First-principles data

formula, symmetry, functional, volume per atom [A^3/atom]
orthorhombic KBTeO5, Pna21, DFT (r2SCAN), 12.1
trigonal K2Pt7In2Sn6, P-3m1, r2SCAN+rVV10, 24.3
monoclinic InSn4Bi, C2/m, DFT (r2SCAN), 28.1
monoclinic Cs3K2Sr2Ta2O8F3, C2/m, PBE0, 23.8